{"formula": "B1 lead sulfide", "case": "tungsten at an interstitial site (W_i)", "xc": "hybrid DFT (HSE06)", "remark": "this charge state isn't settled", "closest tungsten–sulfur distance, charge state +5 [Å]": 2.27, "closest tungsten–sulfur distance, charge state +4 [Å]": 2.30, "closest tungsten–sulfur distance, charge state +3 [Å]": 2.29, "closest tungsten–sulfur distance, charge state +1 [Å]": 2.29}